Crystal, Case, Theory, Remark, "O 1s core ionization energy (relative to the vacuum level of the surface with no adsorbate, calibrated using one experimental peak) [eV]", O 1s binding energy shift relative to the substrate peak [eV]
"aminated monoclinic HfO2(001) slab with 3.8 NH2 and 3.8 OH per nm², both in bridge sites", "O atom (bonded to 2 O) of intact adsorbed O3, surface coverage 0.95 nm⁻²", HSE06 ΔSCF on r2SCAN+rVV10 geometries, "its lab check passed, but had no case like this; the surface is metastable, as it has a lower form; at best metastable, as a reacted form is lower; a bond of the surface opens; less sure, as electrons probably drifted into a level that the hole pulls down", 538.84, 4.15